Computed values

With optB88-vdW//rev-vdW-DF2, we obtain for CH3C(CH2)O(a) → CH2C(CH2)O(a) + H(a) on the Ru(10-15) facet (remark: not checked against measurements) an energy change of the surface reaction, each species adsorbed on its own of -0.26 eV.
With r2SCAN+rVV10//rev-vdW-DF2, we obtain for the dissociation of adsorbed N2 into 2 N adatoms on Mo(110) with NH preadsorbed at 12.5 nm⁻² (surface cell area 1.12 nm²) (remark: not checked against measurements) an energy change of the surface reaction, each species adsorbed on its own of -2.00 eV.